Calculated properties

When B5AlN5P (P3m1, trigonal) is calculated with LDA, the V/N is 7.4 Å³/atom.